Relaxed structures from a DFT study of a W vacancy near the interface of h-BN on monolayer WSe2

They can include metastable forms and reference structures, such as a clean host or a free molecule. Learned potentials proposed many of the starting structures, and made any amorphous part.

A periodic cell (B168N168Se64W31, charge -3, net moment 1 μB), relaxed in HSE06+D3(BJ):
431
Lattice="13.1978 11.4296 0 -13.1978 11.4296 0 0 0 16.7688" pbc="T T T"
Se 0.93 1.293 1.624
Se 2.693 4.01 1.639
Se -3.961 4.111 1.588
Se -0.687 4.14 1.577
Se 1.038 6.929 1.595
Se 4.34 6.92 1.595
Se -5.586 6.959 1.594
Se -2.295 6.966 1.589
Se 7.672 6.965 1.594
Se -10.495 9.755 1.625
Se -7.216 9.815 1.586
Se -3.912 9.815 1.593
Se -0.608 9.792 1.592
Se 2.697 9.779 1.595
Se 5.995 9.788 1.592
Se 9.318 9.812 1.594
Se 1.043 12.637 1.589
Se 4.328 12.643 1.589
Se -8.809 12.692 1.628
Se -5.526 12.676 1.598
Se -2.238 12.662 1.586
Se 7.6 12.656 1.589
Se 10.852 12.709 1.575
Se -3.869 15.532 1.588
Se -0.59 15.497 1.59
Se 2.692 15.488 1.585
Se 5.972 15.501 1.584
Se -7.139 15.554 1.577
Se 1.046 18.32 1.575
Se 4.336 18.344 1.596
Se -2.231 18.39 1.592
Se -0.534 21.276 1.639
W -2.325 3.174 3.24
W 0.904 3.164 3.241
W -3.943 6.011 3.24
W -0.651 6.025 3.24
W 2.689 5.97 3.24
W 6.024 6.014 3.24
W -8.826 8.823 3.239
W 1.041 8.835 3.24
W 4.348 8.829 3.24
W -5.57 8.865 3.24
W -2.271 8.86 3.24
W 7.663 8.864 3.24
W -7.167 11.705 3.239
W -3.875 11.722 3.24
W -0.602 11.698 3.239
W 2.688 11.687 3.24
W 5.968 11.693 3.24
W 9.246 11.723 3.24
W 12.492 11.816 3.24
W 1.052 14.537 3.24
W 4.334 14.543 3.24
W -8.726 14.554 3.24
W -5.513 14.596 3.24
W -2.234 14.559 3.24
W 7.605 14.56 3.24
W -3.874 17.435 3.24
W -0.599 17.396 3.24
W 2.68 17.379 3.24
W 5.979 17.391 3.24
W 1.126 20.189 3.239
W -2.228 20.292 3.24
Se 2.693 4.011 4.841
Se -10.495 9.759 4.849
Se -8.81 12.692 4.85
Se -0.534 21.275 4.841
Se 0.926 1.295 4.861
Se -3.961 4.111 4.891
Se -0.687 4.141 4.903
Se 1.038 6.929 4.884
Se 4.34 6.92 4.884
Se -5.586 6.959 4.885
Se -2.296 6.966 4.889
Se 7.672 6.965 4.885
Se -7.216 9.815 4.892
Se -3.912 9.815 4.886
Se -0.608 9.792 4.886
Se 2.697 9.779 4.884
Se 5.995 9.788 4.887
Se 9.318 9.812 4.885
Se 1.043 12.637 4.89
Se 4.328 12.643 4.89
Se -5.527 12.676 4.881
Se -2.238 12.662 4.893
Se 7.6 12.656 4.89
Se 10.852 12.709 4.905
Se -3.869 15.532 4.891
Se -0.59 15.497 4.889
Se 2.692 15.488 4.893
Se 5.972 15.501 4.895
Se -7.139 15.554 4.902
Se 1.046 18.32 4.904
Se 4.335 18.345 4.882
Se -2.231 18.39 4.887
B 0.287 1.056 8.265
B -2.07 1.87 8.284
N -0.659 2.144 8.283
B 2.171 2.685 8.271
N -3.015 2.96 8.288
B -0.187 3.503 8.283
N 1.227 3.776 8.277
B -2.543 4.32 8.291
B 4.055 4.318 8.275
N -1.131 4.593 8.315
B -4.901 5.137 8.287
B 1.698 5.134 8.278
N -3.486 5.41 8.288
N 3.113 5.409 8.277
B -0.658 5.952 8.308
B 5.941 5.951 8.302
N -5.844 6.224 8.306
N 0.755 6.224 8.304
B -3.014 6.77 8.287
B 3.585 6.768 8.28
N -1.6 7.042 8.31
N 5 7.041 8.306
B -5.373 7.586 8.283
B 1.227 7.583 8.28
B 7.827 7.584 8.281
N -3.958 7.858 8.281
N 2.642 7.857 8.277
B -7.73 8.404 8.28
B -1.129 8.402 8.285
B 5.47 8.4 8.284
N -6.314 8.674 8.283
N 0.285 8.674 8.283
N 6.885 8.673 8.282
B -10.087 9.22 8.261
B -3.488 9.219 8.283
B 3.112 9.218 8.281
B 9.713 9.219 8.28
N -8.671 9.49 8.273
N -2.072 9.49 8.282
N 4.527 9.49 8.281
B -5.845 10.036 8.284
B 0.756 10.034 8.285
B 7.356 10.034 8.284
N -11.029 10.308 8.296
N -4.43 10.308 8.307
N 2.169 10.307 8.305
N 8.768 10.307 8.305
B -8.202 10.852 8.272
B -1.601 10.851 8.284
B 4.999 10.85 8.285
B 11.599 10.852 8.277
N -6.785 11.124 8.282
N -0.186 11.124 8.284
N 6.413 11.124 8.284
B -10.556 11.668 8.288
B -3.959 11.668 8.307
B 2.642 11.667 8.307
B 9.242 11.668 8.304
N -9.143 11.938 8.295
N -2.543 11.938 8.306
N 4.056 11.938 8.307
N 10.654 11.939 8.303
B -6.315 12.485 8.283
B 0.286 12.484 8.286
B 6.885 12.485 8.285
N -11.498 12.757 8.297
N -4.899 12.757 8.313
N 1.7 12.756 8.31
N 8.299 12.757 8.308
B -8.671 13.298 8.261
B -2.072 13.299 8.284
B 4.527 13.3 8.286
N -7.256 13.573 8.281
N -0.657 13.572 8.282
N 5.941 13.573 8.283
B -4.429 14.116 8.288
B 2.171 14.117 8.289
B 8.77 14.117 8.288
N -9.613 14.389 8.272
N -3.014 14.388 8.286
N 3.585 14.388 8.287
B -6.787 14.932 8.281
B -0.187 14.934 8.286
B 6.411 14.935 8.286
N -5.371 15.205 8.284
N 1.227 15.204 8.286
N 7.826 15.205 8.286
B -2.543 15.749 8.287
B 4.055 15.751 8.288
N -7.729 16.022 8.303
N -1.13 16.022 8.309
N 5.468 16.023 8.309
B -4.9 16.565 8.284
B 1.699 16.567 8.288
N -3.485 16.838 8.286
N 3.113 16.838 8.286
B -0.657 17.383 8.309
B 5.94 17.384 8.306
N -5.843 17.653 8.303
N 0.756 17.653 8.311
B -3.013 18.199 8.285
B 3.584 18.201 8.282
N -1.599 18.471 8.309
N 4.999 18.472 8.307
B 1.228 19.016 8.28
N -3.957 19.287 8.278
N 2.641 19.287 8.278
B -1.127 19.832 8.281
N 0.285 20.103 8.278
N -2.072 20.92 8.277
B 0.758 21.466 8.272
N -0.187 22.554 8.274
N 0.284 1.054 11.624
N -2.072 1.87 11.624
B -0.658 2.142 11.624
N 2.17 2.687 11.624
B -3.014 2.958 11.624
N -0.187 3.503 11.624
B 1.227 3.775 11.624
N -2.544 4.319 11.624
N 4.055 4.32 11.624
B -1.129 4.591 11.624
N -4.9 5.136 11.624
N 1.699 5.136 11.624
B -3.486 5.408 11.624
B 3.112 5.407 11.624
N -0.658 5.952 11.624
N 5.94 5.953 11.624
B -5.843 6.225 11.624
B 0.756 6.224 11.624
N -3.015 6.769 11.624
N 3.584 6.769 11.624
B -1.601 7.04 11.624
B 4.998 7.041 11.624
N -5.372 7.585 11.624
N 1.227 7.585 11.624
N 7.826 7.586 11.624
B -3.958 7.857 11.624
B 2.641 7.857 11.624
N -7.728 8.402 11.624
N -1.13 8.402 11.624
N 5.469 8.402 11.624
B -6.315 8.674 11.624
B 0.284 8.673 11.624
B 6.883 8.674 11.624
N -10.085 9.218 11.624
N -3.486 9.218 11.624
N 3.112 9.218 11.624
N 9.711 9.218 11.624
B -8.672 9.491 11.624
B -2.073 9.49 11.624
B 4.527 9.49 11.624
N -5.843 10.034 11.624
N 0.756 10.034 11.624
N 7.354 10.035 11.624
B -11.028 10.307 11.624
B -4.43 10.306 11.624
B 2.17 10.307 11.624
B 8.769 10.307 11.624
N -8.2 10.851 11.624
N -1.601 10.851 11.624
N 4.998 10.851 11.624
N 11.597 10.851 11.624
B -6.787 11.123 11.624
B -0.187 11.123 11.624
B 6.412 11.123 11.624
N -10.557 11.667 11.624
N -3.958 11.667 11.624
N 2.641 11.667 11.624
N 9.24 11.667 11.624
B -9.143 11.939 11.624
B -2.544 11.939 11.624
B 4.055 11.94 11.624
B 10.655 11.939 11.624
N -6.315 12.484 11.624
N 0.284 12.484 11.624
N 6.883 12.484 11.624
B -11.499 12.755 11.624
B -4.901 12.756 11.624
B 1.698 12.756 11.624
B 8.298 12.756 11.624
N -8.671 13.3 11.624
N -2.073 13.3 11.624
N 4.526 13.3 11.624
B -7.258 13.572 11.624
B -0.659 13.573 11.624
B 5.941 13.572 11.624
N -4.429 14.117 11.624
N 2.17 14.117 11.624
N 8.769 14.116 11.624
B -9.614 14.388 11.624
B -3.016 14.389 11.624
B 3.584 14.389 11.624
N -6.786 14.933 11.624
N -0.187 14.933 11.624
N 6.412 14.933 11.624
B -5.373 15.205 11.624
B 1.227 15.206 11.624
B 7.826 15.205 11.624
N -2.544 15.75 11.624
N 4.055 15.749 11.624
B -7.729 16.021 11.624
B -1.13 16.022 11.624
B 5.469 16.022 11.624
N -4.901 16.566 11.624
N 1.698 16.566 11.624
B -3.487 16.838 11.624
B 3.113 16.839 11.624
N -0.658 17.382 11.624
N 5.941 17.382 11.624
B -5.844 17.654 11.624
B 0.756 17.655 11.624
N -3.015 18.199 11.624
N 3.584 18.198 11.624
B -1.601 18.471 11.624
B 4.998 18.471 11.624
N 1.227 19.015 11.624
B -3.958 19.287 11.624
B 2.641 19.288 11.624
N -1.13 19.832 11.624
B 0.285 20.104 11.624
B -2.072 20.92 11.624
N 0.756 21.464 11.624
B -0.186 22.553 11.624
N -1.131 4.593 14.932
B -0.658 5.952 14.939
B 5.941 5.95 14.945
N -5.844 6.224 14.941
N 0.756 6.223 14.944
N -1.6 7.042 14.938
N 5 7.041 14.942
N -4.43 10.307 14.94
N 2.169 10.307 14.942
N 8.768 10.307 14.943
B -3.959 11.667 14.94
B 2.642 11.667 14.941
B 9.242 11.667 14.944
N -2.543 11.938 14.942
N 4.055 11.938 14.941
N 10.654 11.938 14.945
N -4.899 12.756 14.934
N 1.7 12.756 14.937
N 8.299 12.756 14.939
N -7.729 16.022 14.945
N -1.13 16.022 14.939
N 5.468 16.022 14.938
B -0.657 17.382 14.939
B 5.94 17.384 14.942
N -5.843 17.653 14.944
N 0.756 17.652 14.937
N -1.599 18.471 14.938
N 4.999 18.471 14.94
B 0.287 1.055 14.983
B -2.07 1.87 14.964
N -0.659 2.143 14.966
B 2.171 2.685 14.977
N -3.015 2.96 14.959
B -0.187 3.502 14.965
N 1.226 3.775 14.971
B -2.543 4.32 14.956
B 4.055 4.317 14.972
B -4.901 5.137 14.961
B 1.699 5.134 14.97
N -3.487 5.41 14.959
N 3.113 5.409 14.971
B -3.015 6.77 14.961
B 3.585 6.768 14.968
B -5.373 7.586 14.965
B 1.227 7.583 14.967
B 7.827 7.583 14.967
N -3.958 7.858 14.967
N 2.642 7.857 14.971
B -7.73 8.403 14.967
B -1.13 8.401 14.962
B 5.47 8.4 14.963
N -6.314 8.674 14.964
N 0.285 8.674 14.965
N 6.884 8.673 14.965
B -10.087 9.22 14.986
B -3.488 9.219 14.965
B 3.112 9.217 14.966
B 9.713 9.219 14.968
N -8.671 9.49 14.975
N -2.072 9.49 14.966
N 4.527 9.489 14.966
B -5.845 10.036 14.964
B 0.756 10.034 14.963
B 7.356 10.034 14.963
N -11.029 10.307 14.951
B -8.201 10.851 14.975
B -1.601 10.851 14.963
B 4.999 10.85 14.963
B 11.6 10.851 14.971
N -6.785 11.124 14.965
N -0.186 11.123 14.963
N 6.413 11.123 14.963
B -10.556 11.667 14.959
N -9.143 11.938 14.952
B -6.315 12.484 14.964
B 0.286 12.484 14.961
B 6.885 12.484 14.962
N -11.498 12.756 14.951
B -8.671 13.297 14.986
B -2.072 13.299 14.963
B 4.527 13.299 14.961
N -7.256 13.572 14.966
N -0.657 13.572 14.966
N 5.941 13.572 14.965
B -4.429 14.116 14.959
B 2.171 14.117 14.959
B 8.77 14.117 14.959
N -9.613 14.388 14.976
N -3.014 14.388 14.961
N 3.585 14.388 14.96
B -6.787 14.931 14.967
B -0.187 14.933 14.962
B 6.411 14.934 14.962
N -5.371 15.204 14.963
N 1.227 15.204 14.961
N 7.825 15.205 14.962
B -2.543 15.749 14.96
B 4.055 15.751 14.959
B -4.9 16.564 14.963
B 1.699 16.566 14.959
N -3.485 16.838 14.961
N 3.113 16.838 14.961
B -3.013 18.199 14.963
B 3.584 18.201 14.965
B 1.229 19.015 14.967
N -3.957 19.287 14.969
N 2.641 19.286 14.969
B -1.127 19.832 14.967
N 0.285 20.103 14.969
N -2.072 20.919 14.97
B 0.758 21.465 14.976
N -0.187 22.553 14.974
